Q: What does r²SCAN give for Re2NiBa4O12 (space group #160)?
A: The density is 7.23 g/cm3, the energy above the convex hull of competing phases is 14 meV per atom and the cohesive energy per atom is 5.71 eV atom⁻¹.

Task: estimate the LDA result for V5S4 (space group #87).
Answer: density 5.33 g/cm3, energy above the convex hull of competing phases -66 meV per atom and DOS at the Fermi level 0.59 per eV per atom

Task: estimate the r²SCAN result for IrNi2Mo (space group #62).
Answer: density 13.36 g/cm3, energy above the convex hull of competing phases -5 meV per atom, cohesive energy per atom 5.69 eV atom⁻¹ and DOS at the Fermi level 0.69 per eV per atom

Task: estimate the r2SCAN+U result for MoCuO4-III.
Answer: density 5.54 g/cm3 and energy above the convex hull of competing phases -12 meV per atom

Q: What does r²SCAN give for Au2Nb (space group #191)?
A: The density is 15.66 g/cm3, the energy above the convex hull of competing phases is -28 meV per atom, the cohesive energy per atom is 4.59 eV atom⁻¹ and the DOS at the Fermi level is 0.27 per eV per atom.

Task: estimate the r²SCAN result for CaLa8Ir4 (space group I4/m).
Answer: density 8.56 g/cm3, energy above the convex hull of competing phases 100 meV per atom, cohesive energy per atom 5.30 eV atom⁻¹ and DOS at the Fermi level 0.77 per eV per atom

Task: estimate the HSE06 result for Pr5Ge3O13 (space group #176).
Answer: density 6.14 g/cm3 and energy above the convex hull of competing phases 112 meV per atom

Q: What does r²SCAN give for alpha-Sn3Co?
A: The density is 8.15 g/cm3, the energy above the convex hull of competing phases is 93 meV per atom, the cohesive energy per atom is 3.50 eV atom⁻¹ and the DOS at the Fermi level is 0.33 per eV per atom.

Task: estimate the r²SCAN result for In3Rh2 (space group #164).
Answer: density 9.54 g/cm3, energy above the convex hull of competing phases 19 meV per atom, cohesive energy per atom 4.08 eV atom⁻¹ and DOS at the Fermi level 0.64 per eV per atom

Task: estimate the r²SCAN result for Ti3Zr12PtPb16O48 (space group #1).
Answer: density 8.09 g/cm3, energy above the convex hull of competing phases 36 meV per atom and cohesive energy per atom 5.93 eV atom⁻¹

Q: What does r2SCAN+rVV10 give for Zr2Ca2O5Cl2 (space group #139)?
A: The density is 3.68 g/cm3, the energy above the convex hull of competing phases is 24 meV per atom and the cohesive energy per atom is 6.45 eV atom⁻¹.

Task: estimate the r²SCAN result for La6Ir3Zn (space group P21/m).
Answer: density 8.11 g/cm3, energy above the convex hull of competing phases 20 meV per atom, cohesive energy per atom 5.27 eV atom⁻¹ and DOS at the Fermi level 0.72 per eV per atom

Q: What does r²SCAN give for Hf5K4O12 (space group #164)?
A: The density is 6.85 g/cm3, the energy above the convex hull of competing phases is -21 meV per atom and the cohesive energy per atom is 6.54 eV atom⁻¹.

Q: What does r²SCAN give for ZrMo2O8 (space group Pmn21)?
A: The density is 3.42 g/cm3, the energy above the convex hull of competing phases is 8 meV per atom and the cohesive energy per atom is 6.13 eV atom⁻¹.
In the lab, ZrMo2O8 (phase not stated) shows a density of 3.9 g/cm³.

Task: estimate the r²SCAN result for V2TiB (space group #63) (NM calculation).
Answer: density 5.47 g/cm3, cohesive energy per atom 5.44 eV atom⁻¹ and DOS at the Fermi level 0.835 per eV per atom

Q: What does r²SCAN give for ZrNi4Ag (space group F-43m)?
A: The density is 9.24 g/cm3, the cohesive energy per atom is 4.85 eV atom⁻¹ and the DOS at the Fermi level is 0.611 per eV per atom.